Simulation summary

Compound; Space group; System; experiment; Theory; Remark; Result
Hg₂GeSiP₄; No. 82; -; -; SCAN; doubtful: it includes the strain energy of another functional's geometry; formation energy -0.05 eV per atom
CaS2; Pa-3; -; -; vdW-DF-C09; without LO-TO splitting; highest zone-center phonon frequency 466 cm⁻¹
Al₃InAsSb₃; No. 156; at the lattice parameters of GaAl₃AsSb₃; -; hybrid DFT (HSE06); -; calculated smallest direct gap 1.103 eV
α2-trititanium aluminide; -; +1.2% (10-10) biaxial strain; unstrained Ti3Al (P63/mmc): band gap 0 eV (metallic, no gap); DFT-PBEsol; -; calculated band gap 0.00 eV
Sr2GeS3; C2/c; -; -; DFT-PBEsol; -; formation energy -1.53 eV per atom
SnGe3Se2Te2; R3m; -2.25% uniaxial strain along [1-100], other dimensions held; -; r2SCAN+rVV10; doubtful: the gap is so narrow that the bands may be inverted; mean electron effective mass 0.21 electron masses
TaNbW2Co8; P3m1; -3% uniaxial strain along [1-100]; -; DFT-PBEsol; -; "density of states within about 0.4 eV of the Fermi level 1.457 states/eV per atom; energy relative to the unstrained cell 14.32 meV/atom; uniaxial stress, positive in tension -12.93 GPa"
PbRuNbLi; No. 216; -; -; DFT (r2SCAN); -; volume 16.3 Å³ per atom